At the RPBE level, the (0001) face of rhombohedral ZnPdBa2 in R3m shows an adsorption energy of H by RPBE of -0.36 eV, an adsorption energy of OH by RPBE of -1.78 eV and an adsorption energy of H less that of OH by RPBE of 1.42 eV.
According to RPBE, the (310) face of orthorhombic GaZnGeAs3 in P2221 (slab: large) has an adsorption energy of H by RPBE of -0.48 eV.